First-principles data

With transition-state theory on ωB97M-V//r2SCAN+rVV10, we obtain for the reaction C6H5S* + H* → PhSH at a full inhibitor layer of benzenethiol (bound by PhSH + OH* → C6H5S* + H2O; 2.7 per nm²) on amorphous Al2O3 with 7.2 OH per nm² (1.11 nm² cell) (remark: r2SCAN+rVV10 missed its lab check on layers' densities and losses; one patch of a glass that a learned potential made; the reference surface relaxed to a lower form; the slab has a lower form) an activation energy of the forward reaction from the local Arrhenius slope at 250 °C of 0.32 eV, a decadic logarithm of the rate constant for the forward step in s⁻¹ at 250 °C of 10.1 and a log10 of the back-reaction rate constant in s⁻¹ at 250 °C of 7.1.